DFT results

r2SCAN meta-GGA run on ruthenium monosilicide (RuSi) (space group Pm3̄m), vacancy-mediated Sn diffusion, at a Si lattice site with a paired Si vacancy, rich limits bounded by the pure elements or by spontaneously forming vacancies, no competing compounds included (remark: this method missed its lab check; diffusion in real samples may be far faster) finished: diffusion activation energy at the equilibrium vacancy concentration under Ru-rich conditions = 2.38 eV, diffusion activation energy at the equilibrium vacancy concentration under Si-rich conditions = 2.65 eV